{"compound": "HfTiSi", "space_group": "I4/mmm", "method": "PBEsol", "remark": "without LO-TO splitting", "highest zone-center phonon frequency [cm-1]": 354}
{"compound": "CrF6 (chromium(VI) fluoride)", "space_group": "R-3", "system": "external pressure of 1 GPa", "method": "rVV10", "lowest optical phonon at the zone centre (negative if imaginary) [cm⁻¹]": 105.0}